1. isolated neutral B–Sn atom pair, lowest electronic state found, head-on collision, by centre-of-mass energy: scalar-relativistic Hartree-Fock (remark: not checked against measurements) r_min at 1000 eV 0.3996 Å, r_min at 3000 eV 0.2529 Å
2. isolated neutral Ne–Sc atom pair, lowest electronic state found, head-on collision, by centre-of-mass energy: scalar-relativistic CCSD(T) (remark: not checked against measurements) r_min at 1000 eV 0.3946 Å, r_min at 3000 eV 0.241 Å
3. isolated neutral S–Ir atom pair, lowest electronic state found, head-on collision, by centre-of-mass energy: scalar-relativistic CCSD(T) (remark: not checked against measurements; lacks spin-orbit coupling, which matters here) r_min at 1 eV 1.612 Å, r_min at 3 eV 1.559 Å, r_min at 10 eV 1.444 Å, r_min at 30 eV 1.276 Å, r_min at 100 eV 1.046 Å
4. isolated neutral N–Ta atom pair, lowest electronic state found, head-on collision, by centre-of-mass energy: scalar-relativistic Hartree-Fock (remark: not checked against measurements) r_min at 300 eV 0.660 Å, r_min at 1000 eV 0.4577 Å, r_min at 3000 eV 0.3081 Å